Simulation summary

| Crystal | Theory | Remark | Result |
|---|---|---|---|
| amorphous tin-germanium-silicon-tellurium (13 at.% Sn, 13 at.% Ge, 11 at.% Si and 63 at.% Te) | r2SCAN with HSE06's shift | a learned potential made the glass | n(1550 nm) 4.216 |
| amorphous antimony-selenium-sulfur (40 at.% Sb, 54 at.% Se and 6 at.% S) | r2SCAN+rVV10 | a learned potential made the glass | density 5.100 g cm⁻³; E 19.9 GPa; average CN 2.61; mean bond length 2.633 Å; ΔE$_{form}$ -0.196 eV/atom |
| a-Al-Si-O (cation ratio Al:Si = 50:50) | a learned potential | - | density 2.465 g cm⁻³; number of atoms per unit volume 73.51 atoms/nm³; mean coordination of the cations 4.15 |
| amorphous Ge22Sb16Te62 | r2SCAN with HSE06's shift | a learned potential made the glass; this method failed a lab check: Tauc gap, between like materials | theoretical E$_{g}$ (Tauc) 0.552 eV |
| amorphous B67Si18C15 at 2.054 g/cm³ | r2SCAN+rVV10 | a learned potential made the glass | E 179 GPa; mean bond length 1.848 Å; ΔE$_{form}$ 0.366 eV/atom; pressure (p) -6.5 GPa |
| a-Si$_{22.8}$La$_{14.8}$Y$_{2.4}$O$_{37.2}$N$_{22.8}$ | r2SCAN with HSE06's shift | a learned potential made the glass | n(633 nm) 1.983 |
| amorphous Si/Ta-doped HfO$_{2}$ (10 cation % Si and 5 cation % Ta) | r2SCAN meta-GGA | a learned potential made the glass | DC dielectric constant 18.7 |
| amorphous Si91Ti9 oxide | r2SCAN+rVV10 | a learned potential made the glass | density 2.342 g cm⁻³; E 63.1 GPa; average cation coordination 4.03; mean bond length 1.640 Å; ΔE$_{form}$ -2.98 eV/atom |
| a-Sn-Ge-In-O (cation ratio Sn:Ge:In = 42:30:28) | r2SCAN meta-GGA | a learned potential made the glass | DC dielectric constant 14.0 |
| a-Si$_{0.623}$B$_{0.377}$:H (23 at.% H, ρ = 2.258 g/cm³) | r2SCAN meta-GGA | a learned potential made the glass | DC dielectric constant 16.9 |
| a-Ge$_{5}$Se$_{2}$S$_{3}$ | r2SCAN meta-GGA | a learned potential made the glass | DC dielectric constant 19.9 |
| a-(Si$_{0.83}$Zr$_{0.17}$)O$_{2}$ | r2SCAN+rVV10 | a learned potential made the glass | density 2.662 g cm⁻³; E 70.5 GPa; average cation coordination 4.23; mean bond length 1.710 Å; ΔE$_{form}$ -3.05 eV/atom |